Computed values

GAM gives the (1 0 0) NiPt₈ surface in I4/mmm (16.5 Å thick) a net moment of 0.39 μB/atom.
PBEsol+SOC gives MnFe2Ni2 in R-3m a net moment of 1.96 μB/atom.
r2SCAN meta-GGA predicts that the (1 0 0) BaFeMoP₂ surface in I-4m2 (5.8 Å thick) has a net moment of 0.69 μB/atom.
DFT (PBEsol) predicts that a slab model of the (11-20) surface of Ni₂Pt₇ (thickness ≈ 7 Å, indexed as {211} in the underlying cubic cell, Pd substituted for the outermost Pt) has a net moment of 0.36 μB/atom.
r2SCAN+rVV10 predicts that the (11-20) surface of RbCrSe2 in R-3m (5.7 Å film) has a net moment of 0.75 μB/atom.
HSE06 hybrid DFT gives the (0 0 1) Br₆K₂V surface in C2/m (5.9 Å thick) a net moment of 0.11 μB/atom.
vdW-DF-cx predicts that a slab model of the (100) surface of IrNi₄ (thickness ≈ 8 Å, indexed as {310} in the underlying cubic cell, Pt substituted for the outermost Ni) has a net moment of 0.45 μB/atom.
DFT (PBEsol) predicts that the (1 1 0) Cr₄FeNb₅ surface in P4/mmm (6.5 Å thick) has a net moment of 0.48 μB/atom.
DFT (PBEsol) gives the (1 0 0) CoIn₂ surface in Fddd (7.7 Å thick) a net moment of 0.20 μB/atom.
BEEF-vdW predicts that the (1 1 0) Cl₆K₂Pu surface in C2/m (5.9 Å thick) has a net moment of 0.44 μB/atom.
DFT (PBEsol) gives the (0 1 0) CeS₆Y₃ surface in P2₁/m (5.9 Å thick) a net moment of 0.10 μB/atom.
DFT (PBEsol) gives the (1 1 0) AlCoPdSc surface in F-43m (8.7 Å thick) a net moment of 0.00 μB/atom.